Calculated properties

1. AsClHg2 (space group Pmma): DD-r2SCANH with spin-orbit coupling DD-r²SCANH direct–fundamental gap difference Eg,dir − Eg 0.00 eV
2. caesium dibromochloride (space group P4/nmm): r2SCAN+rVV10 ΔEf -1.16 eV atom⁻¹
3. KPSiTe (space group Cc): r2SCAN+rVV10 ΔEf -0.49 eV atom⁻¹
4. As2Ge3Te6 (space group R-3m): optB86b-vdW ΔEf -0.05 eV atom⁻¹
5. AgLuS2 (space group I41md): r2SCAN+rVV10 theoretical density 6.97 g/cc, formation energy ΔEcp relative to the most competing phases 17 meV per atom, cohesive energy (E_coh) 4.98 eV atom⁻¹
6. B3NiTiW2 (space group Cmcm): r2SCAN+rVV10 ΔEf -0.65 eV atom⁻¹
7. As2BaMgO7 (space group P-1): the Bethe-Salpeter equation (on r2SCAN's bands) total oscillator strength of the first bright excitonic transition 0.10 per nm³, exciton singlet–triplet splitting 370.0 meV, oscillator strength of the first bright exciton along its strongest polarization direction 0.3 per nm³, S1 exciton binding energy (BSE) 1.014 eV, energy of the first bright exciton relative to the lowest singlet exciton 81 meV, energy difference ΔE between the first non-dark singlet state and the lowest singlet state 81 meV
8. sodium aluminum dioxide (space group Pbca): DFT (r2SCAN) volume per atom 12.0 Å³ per atom